{"formula": "YTi2N3", "sg": "I4/mmm", "xc": "PET-OMAD-S (machine-learned potential)", "stiffness matrix element C44 [GPa]": 131.2, "isotropic Poisson ratio (VRH)": 0.213, "longitudinal sound velocity v_l (polycrystalline) [km s⁻¹]": 8.482, "transverse acoustic velocity v_T in polycrystalline form [km s⁻¹]": 5.119, "elastic-constant Debye temperature T_D [K]": 757.6}